{"formula": "Sc3PtAu2", "sg": "P4/mmm", "xc": "r²SCAN", "density [g/cm³]": 10.64, "mean distance to the nearest neighbour [Å]": 2.889, "lattice constant a [Å]": 3.361, "lattice constant c [Å]": 9.997, "mean distance from the Au site to its 8 nearest neighbours [Å]": 2.928}
{"formula": "TiZr₃Se₈", "sg": "#65", "xc": "HSE06", "density [g/cm³]": 5.173, "mean distance to the nearest neighbour [Å]": 2.570, "lattice constant a [Å]": 8.977, "lattice constant b [Å]": 9.030, "lattice constant c [Å]": 7.549, "mean distance from the Se site to its 3 nearest neighbours [Å]": 2.637}
{"formula": "ZnCaBaSe₃", "sg": "#1", "case": "ordered, space group P1, 67% unlike pairs", "xc": "r²SCAN", "density [g/cm³]": 4.609, "mean distance to the nearest neighbour [Å]": 2.673, "lattice constant a [Å]": 7.191, "lattice constant b [Å]": 8.446, "lattice constant c [Å]": 12.61}
{"formula": "Co₃Fe₂Ge", "sg": "#12", "xc": "PBEsol", "density [g/cm³]": 8.998, "mean distance to the nearest neighbour [Å]": 2.402, "lattice constant a [Å]": 8.379, "lattice constant b [Å]": 3.890, "lattice constant c [Å]": 4.844, "β of the conventional cell [°]": 122.4}
{"formula": "Au₅Rh", "sg": "#12", "xc": "r²SCAN", "density [g/cm³]": 17.84, "β of the conventional cell [°]": 104.1}
{"formula": "BiAg₄Au₅", "sg": "#156", "xc": "r²SCAN", "density [g/cm³]": 12.80, "mean distance to the nearest neighbour [Å]": 2.762, "lattice constant a [Å]": 4.529, "lattice constant c [Å]": 11.87, "mean distance from the Ag site to its first shell of neighbours [Å]": 2.969}
{"formula": "Pb₂CuLiCl₆", "sg": "#146", "xc": "PBEsol", "density [g/cm³]": 4.544, "mean distance to the nearest neighbour [Å]": 2.426, "lattice constant a [Å]": 6.878}
{"formula": "In", "sg": "#166", "xc": "r²SCAN", "density [g/cm³]": 7.236, "mean distance to the nearest neighbour [Å]": 3.322, "lattice constant a [Å]": 3.353, "lattice constant c [Å]": 24.35, "mean distance from the In site to its 12 nearest neighbours [Å]": 3.340, "expt.": "In (distorted ccp, I4/mmm): density 7.31 g/cm³"}
{"formula": "Fe3Co4Sn2", "sg": "P-3m1", "xc": "PBEsol", "density [g/cm³]": 9.346, "mean distance to the nearest neighbour [Å]": 2.513, "lattice constant a [Å]": 4.129, "lattice constant c [Å]": 7.711, "mean distance from the Sn site to its 8 nearest neighbours [Å]": 2.553}
{"formula": "AgRh₂Ge", "sg": "#123", "case": "ordered, space group P4/mmm, 33% unlike pairs", "xc": "r²SCAN", "density [g/cm³]": 10.92, "mean distance to the nearest neighbour [Å]": 2.607}
{"formula": "AgBaCl₆", "sg": "#166", "xc": "r²SCAN", "density [g/cm³]": 3.645, "mean distance to the nearest neighbour [Å]": 2.543, "lattice constant a [Å]": 9.567, "lattice constant c [Å]": 7.895, "mean distance from the Cl site to its first shell of neighbours [Å]": 2.455}
{"formula": "Sc₄S₃Te₃", "sg": "#8", "xc": "rev-vdW-DF2", "density [g/cm³]": 4.352, "mean distance to the nearest neighbour [Å]": 2.686, "lattice constant a [Å]": 19.18, "lattice constant b [Å]": 3.891, "lattice constant c [Å]": 6.786, "β of the conventional cell [°]": 96.82}